* SbAsTa2O8 [P1]: MACE-MPA-0 (machine-learned potential) volume 14 Å^3/atom
* ordered W0.5Mo0.5N [I4mm]: PBE volume 12 Å^3/atom